Simulation summary

At the GGA-PBE level, the (001) surface of Au4Ag (Immm) (22.1 Å film) shows an average nearest-neighbour interatomic distance of 2.886 angstrom, a height difference between the highest and lowest nuclei in the film of 20.33 angstrom and a shortest nearest-neighbor distance of 2.845 angstrom.

According to DFT-LDA, a (010)-oriented ordered W0.75Mo0.25 surface (No. 65) (t_film = 6.7 Å) has an average nearest-neighbour interatomic distance of 2.658 angstrom, a height difference between the highest and lowest nuclei in the film of 4.309 angstrom and a shortest nearest-neighbor distance of 2.652 angstrom.

At the GGA-PBEsol level, a (100)-oriented Pb6S3Se2Te surface (No. 12) (t_film = 19.2 Å) shows an average nearest-neighbour interatomic distance of 2.872 angstrom, a height difference between the highest and lowest nuclei in the film of 17.17 angstrom and a shortest nearest-neighbor distance of 2.665 angstrom.

According to GGA-PBEsol, a (100)-oriented VNbO4 surface (No. 44) (t_film = 3.9 Å) has an average nearest-neighbour interatomic distance of 1.831 angstrom, a height difference between the highest and lowest nuclei in the film of 2.394 angstrom and a shortest nearest-neighbor distance of 1.799 angstrom.

At the GGA-PBE level, the (100) surface of Zr3Ta2C5 (R-3m) (5.6 Å film) shows an average nearest-neighbour interatomic distance of 2.083 angstrom, a height difference between the highest and lowest nuclei in the film of 4.762 angstrom and a shortest nearest-neighbor distance of 1.990 angstrom.

At the GGA-PBE level, a (010)-oriented ScInS3 surface (No. 8) (t_film = 3.8 Å) shows an average nearest-neighbour interatomic distance of 2.434 angstrom, a height difference between the highest and lowest nuclei in the film of 3.104 angstrom and a shortest nearest-neighbor distance of 2.356 angstrom.

According to GGA-PBE, a (100)-oriented TiSi2-type TiGe2 surface (t_film = 6.3 Å) has an average nearest-neighbour interatomic distance of 2.568 angstrom, a height difference between the highest and lowest nuclei in the film of 5.166 angstrom and a shortest nearest-neighbor distance of 2.532 angstrom.

According to GGA-PBE, a (001)-oriented surface of guanajuatite (Bi2Se3) (t_film = 17.1 Å) has an average nearest-neighbour interatomic distance of 2.779 angstrom, a height difference between the highest and lowest nuclei in the film of 15.93 angstrom and a shortest nearest-neighbor distance of 2.692 angstrom.

According to GGA-PBE, a (100)-oriented ordered Ge0.5Si0.5O2 surface (No. 113) (t_film = 6.5 Å) has an average nearest-neighbour interatomic distance of 1.773 angstrom, a height difference between the highest and lowest nuclei in the film of 6.260 angstrom and a shortest nearest-neighbor distance of 1.712 angstrom.

At the GGA-PBEsol level, the (001) surface of orthorhombic LaTiO3 (Pnma) (11.0 Å film) shows an average nearest-neighbour interatomic distance of 2.043 angstrom, a height difference between the highest and lowest nuclei in the film of 10.05 angstrom and a shortest nearest-neighbor distance of 1.851 angstrom.

According to GGA-PBEsol, a (001)-oriented HfNbN2 surface (No. 59) (t_film = 10.5 Å) has an average nearest-neighbour interatomic distance of 2.176 angstrom, a height difference between the highest and lowest nuclei in the film of 9.193 angstrom and a shortest nearest-neighbor distance of 2.147 angstrom.

According to GGA-PBEsol, a (001)-oriented YNbO4 surface (No. 13) (t_film = 10.5 Å) has an average nearest-neighbour interatomic distance of 1.931 angstrom, a height difference between the highest and lowest nuclei in the film of 9.848 angstrom and a shortest nearest-neighbor distance of 1.816 angstrom.

At the GGA-PBEsol level, the (111) surface of L12 TiPt3 (Pm-3m) (11.3 Å film) shows an average nearest-neighbour interatomic distance of 2.662 angstrom, a height difference between the highest and lowest nuclei in the film of 8.988 angstrom and a shortest nearest-neighbor distance of 2.601 angstrom.

At the GGA-PBE level, a (110)-oriented PtInGa surface (No. 216) (t_film = 11.1 Å) shows an average nearest-neighbour interatomic distance of 2.669 angstrom, a height difference between the highest and lowest nuclei in the film of 9.271 angstrom and a shortest nearest-neighbor distance of 2.577 angstrom.

According to GGA-PBEsol, a (110)-oriented SrCu2N2 surface (No. 10) (t_film = 10.0 Å) has an average nearest-neighbour interatomic distance of 1.986 angstrom, a height difference between the highest and lowest nuclei in the film of 7.934 angstrom and a shortest nearest-neighbor distance of 1.788 angstrom.

At the r²SCAN level, the (110) surface of Heusler LiPd2Ge (Fm-3m) (10.6 Å film) shows an average nearest-neighbour interatomic distance of 2.557 angstrom, a height difference between the highest and lowest nuclei in the film of 9.276 angstrom and a shortest nearest-neighbor distance of 2.492 angstrom.

At the GGA-PBEsol level, the (010) surface of TiSi (Cmmm) (4.1 Å film) shows an average nearest-neighbour interatomic distance of 2.595 angstrom, a height difference between the highest and lowest nuclei in the film of 2.075 angstrom and a shortest nearest-neighbor distance of 2.571 angstrom.

According to GGA-PBE, a (10-10)-oriented HgS surface (No. 186) (t_film = 7.4 Å) has an average nearest-neighbour interatomic distance of 2.484 angstrom, a height difference between the highest and lowest nuclei in the film of 6.754 angstrom and a shortest nearest-neighbor distance of 2.435 angstrom.

According to GGA-PBEsol, a (001)-oriented cubic Mo4GaS8 surface (t_film = 9.7 Å) has an average nearest-neighbour interatomic distance of 2.305 angstrom, a height difference between the highest and lowest nuclei in the film of 7.498 angstrom and a shortest nearest-neighbor distance of 2.265 angstrom.

According to GGA-PBEsol, the (10-10) surface of beta-Nb2N (P-31m) (18.2 Å film) has an average nearest-neighbour interatomic distance of 2.119 angstrom, a height difference between the highest and lowest nuclei in the film of 16.70 angstrom and a shortest nearest-neighbor distance of 1.999 angstrom.

At the GGA-PBE level, a (11-20)-oriented ordered Ga0.5Al0.5N surface (No. 160) (t_film = 9.5 Å) shows an average nearest-neighbour interatomic distance of 1.875 angstrom, a height difference between the highest and lowest nuclei in the film of 8.066 angstrom and a shortest nearest-neighbor distance of 1.801 angstrom.

According to GGA-PBE, a (110)-oriented Au2PbP2 surface (No. 63) (t_film = 6.4 Å) has an average nearest-neighbour interatomic distance of 2.435 angstrom, a height difference between the highest and lowest nuclei in the film of 5.579 angstrom and a shortest nearest-neighbor distance of 2.215 angstrom.

According to GGA-PBEsol, a (001)-oriented ZrO2 surface (No. 62) (t_film = 14.5 Å) has an average nearest-neighbour interatomic distance of 1.990 angstrom, a height difference between the highest and lowest nuclei in the film of 13.01 angstrom and a shortest nearest-neighbor distance of 1.938 angstrom.

According to GGA-PBE, the (001) surface of orthorhombic NaTaO3 (Pnma) (11.1 Å film) has an average nearest-neighbour interatomic distance of 2.007 angstrom, a height difference between the highest and lowest nuclei in the film of 10.39 angstrom and a shortest nearest-neighbor distance of 1.815 angstrom.

At the GGA-PBEsol level, a (001) film of HfO2 (about 8 Å thick, with Zr for the outermost Hf) shows an average nearest-neighbour interatomic distance of 2.001 angstrom, a separation of the outermost nuclei along the surface normal of 6.398 angstrom and a nearest-neighbour separation between a substitutional atom and the host film of 1.959 angstrom.

According to GGA-PBEsol, a (11-20)-oriented SrMg2CO surface (No. 156) (t_film = 7.5 Å) has an average nearest-neighbour interatomic distance of 2.150 angstrom, a height difference between the highest and lowest nuclei in the film of 6.317 angstrom and a shortest nearest-neighbor distance of 1.995 angstrom.

According to GGA-PBE, a (100)-oriented MoGeSi surface (No. 31) (t_film = 5.1 Å) has an average nearest-neighbour interatomic distance of 2.523 angstrom, a height difference between the highest and lowest nuclei in the film of 3.771 angstrom and a shortest nearest-neighbor distance of 2.472 angstrom.

According to GGA-PBE, a (11-20)-oriented NiCu2Al4 surface (No. 160) (t_film = 5.5 Å) has an average nearest-neighbour interatomic distance of 2.522 angstrom, a height difference between the highest and lowest nuclei in the film of 4.355 angstrom and a shortest nearest-neighbor distance of 2.328 angstrom.

According to GGA-PBEsol, a (010)-oriented CdMnZnTe3 surface (No. 44) (t_film = 6.6 Å) has an average nearest-neighbour interatomic distance of 2.654 angstrom, a height difference between the highest and lowest nuclei in the film of 4.873 angstrom and a shortest nearest-neighbor distance of 2.595 angstrom.

At the GGA-PBE level, a (001)-oriented rocksalt SiC surface (t_film = 16.2 Å) shows an average nearest-neighbour interatomic distance of 2.015 angstrom, a height difference between the highest and lowest nuclei in the film of 14.28 angstrom and a shortest nearest-neighbor distance of 2.003 angstrom.

According to GGA-PBE, a (110)-oriented zincblende ZnSe surface (No. 216) (t_film = 12.2 Å) has an average nearest-neighbour interatomic distance of 2.444 angstrom, a height difference between the highest and lowest nuclei in the film of 10.48 angstrom and a shortest nearest-neighbor distance of 2.416 angstrom.

According to DFT-LDA, a (001)-oriented surface of rutile (TiO2) (t_film = 8.8 Å) has an average nearest-neighbour interatomic distance of 1.790 angstrom, a height difference between the highest and lowest nuclei in the film of 7.478 angstrom and a shortest nearest-neighbor distance of 1.760 angstrom.